Computed values

* monoclinic AuNb₄ (001) surface in No. 12, film thickness 10.8 Å: DFT (r2SCAN) surface energy γ 2.2 J/m^2
* orthorhombic PtMoHf₂Si₂ (100) surface in No. 31, film thickness 11.1 Å: hybrid DFT (HSE06) (remark: doubtful: it includes the strain energy of another functional's geometry) surface energy γ 2.5 J/m^2
* rhombohedral AlPdSr₂ (11-20) surface in No. 160, film thickness 8.7 Å: PET-OMat-S (machine-learned potential) surface energy γ 0.5 J/m^2
* monoclinic BiBO₃ (001) surface in No. 14, film thickness 7.9 Å: DFT (PBEsol) surface energy γ 0.5 J/m^2
* triclinic Pb₇S₂Se₂Te₃ (100) surface in No. 2, film thickness 8.9 Å: DFT (r2SCAN) surface energy γ 0.4 J/m^2
* tetragonal Au₈Sb (110) surface in No. 139, film thickness 12.6 Å: rVV10 (remark: doubtful: it includes the strain energy of another functional's geometry) surface energy γ 1.1 J/m^2
* orthorhombic InSc₂YN₄ (110) surface in No. 74, film thickness 9.2 Å: SevenNet-l3i5 (machine-learned potential) surface energy γ 0.8 J/m^2
* orthorhombic Hg₂Cd₃Te₅ (100) surface in No. 44, film thickness 4.6 Å: r2SCAN+D3(BJ) (remark: doubtful: it includes the strain energy of another functional's geometry) surface energy γ 0.3 J/m^2
* tetragonal CuCo₂Ti₂ (100) surface in No. 127, film thickness 13.3 Å: vdW-DF3-opt1 (remark: doubtful: it includes the strain energy of another functional's geometry) surface energy γ 2.5 J/m^2
* CaPd2Sn in P63/mmc, (10-10) surface, 11.8 Å film: r2SCAN+D3(BJ)-ATM surface energy γ 1.4 J/m^2
* cubic Co₂MnTa (110) surface in No. 225, film thickness 6.2 Å: DFT (PBEsol) surface energy γ 2.5 J/m^2
* tetragonal ZnPd₄Sc₅ (110) surface in No. 123, film thickness 4.6 Å: DFT (PBEsol) surface energy γ 1.3 J/m^2
* RaBe2P2 in I4/mmm, (100) surface, 9.4 Å film: HISS (remark: doubtful: it includes the strain energy of another functional's geometry) surface energy γ 0.9 J/m^2
* monoclinic ZnCd₂Te₃ (100) surface in No. 5, film thickness 13.5 Å: DFT (PBEsol) surface energy γ 0.3 J/m^2
* trigonal CoRaO₆At (11-20) surface in No. 149, film thickness 5.2 Å: DFT (PBEsol) surface energy γ 0.5 J/m^2
* Mg4GaSn5 in P4/mmm, (110) surface, 7.1 Å film: r2SCAN+D3(BJ)-ATM surface energy γ 0.6 J/m^2